{"compound": "α-cristobalite SiO2(101) with 4.9 F per nm²", "system": "ligand transfer F* + WCl6 → Cl* + WFCl5, which hands Cl to a top Si atom (originally bonded to 3 O and 1 F), 1.63 nm² cell", "method": "transition-state theory on r2SCAN+rVV10", "remark": "this method missed its lab check on barriers", "log10 of the reaction rate per free site (s⁻¹) from the gas at 1 Torr and 150 °C": -17.9, "log10 of the reaction rate per free site (s⁻¹) from the gas at 1 Torr and 250 °C": -14.5, "log10 of the reaction rate per free site (s⁻¹) from the gas at 1 Torr and 350 °C": -12.1, "common logarithm of the elementary-step rate constant in s⁻¹ at 150 °C, referenced to the adsorbed state": -10.8, "common logarithm of the elementary-step rate constant in s⁻¹ at 250 °C, referenced to the adsorbed state": -6.5, "common logarithm of the elementary-step rate constant in s⁻¹ at 350 °C, referenced to the adsorbed state": -3.7}
{"compound": "β-Si3N4(0001) with respective NH2 and NH surface densities of 6.0 and 6.0 nm⁻²", "system": "reaction N-SiH2(NMe2)* + NH3 → N-SiH2(NH2)* + HNMe2 (co-reactant's ligand exchange; following N-H* + SiH2(NMe2)2 → N-SiH2(NMe2)* + HNMe2; the grafted Si is bonded to one NH of the surface), lateral cell size 1.50 nm²", "method": "transition-state theory on r2SCAN+rVV10", "remark": "this method missed its lab check on barriers", "log10 of the reaction rate per free site (s⁻¹) from the gas phase at 1 Torr and 100 °C": -12.6, "log10 of the reaction rate per free site (s⁻¹) from the gas phase at 1 Torr and 200 °C": -9.5, "log10 of the reaction rate per free site (s⁻¹) from the gas phase at 1 Torr and 300 °C": -7.4, "log10 of the reaction rate per free site (s⁻¹) from the gas phase at 1 Torr and 400 °C": -5.9, "decadic logarithm of the unimolecular rate constant (s⁻¹) for reaction of the adsorbed complex at 100 °C": -8.0, "decadic logarithm of the unimolecular rate constant (s⁻¹) for reaction of the adsorbed complex at 200 °C": -4.2}